When the reaction TiBr* + H* → Ti* + HBr* on Si/Ti-terminated C54-TiSi2(131) (axes a < b < c) is calculated with optB88-vdW//rev-vdW-DF2 (remark: this method puts whole depositions too far uphill), the energy of reaction with all species adsorbed separately is 2.31 eV.
We ran optB88-vdW//rev-vdW-DF2 on the reaction AlCl2I* → AlClI* + Cl* on Al/Cu-terminated η2-CuAl(001) (axes b < c < a) (remark: this method puts whole depositions too far uphill) and found that its energy of reaction with all species adsorbed separately is 0.08 eV.
When the reaction Ni(tmeda)Cl* + AlH(CH3)2Cl* → Ni(tmeda)(CH3)Cl* + AlH(CH3)Cl* on Al-terminated Ni2Al3(10-11) (tmeda: tetramethylethylenediamine) is calculated with optB88-vdW//rev-vdW-DF2 (remark: this method puts whole depositions too far uphill; a bond is so stretched that an adsorbate may be little more than its pieces), the energy of reaction with all species adsorbed separately is 0.30 eV.
When the reaction CH2CCH2* → CH2CCH* + H* on Pt(111) is calculated with r²SCAN+rVV10//rev-vdW-DF2 (remark: not checked against measurements), the energy of reaction with all species adsorbed separately is -0.07 eV.